Calculated properties

When Pd$_3$PtTi$_2$ in Pmm2, No. 25 is calculated with r²SCAN (remark: doubtful: it relaxed to a cell whose proportions differ from the given one's by over 8%), the volume is 15.2 Å³/atom.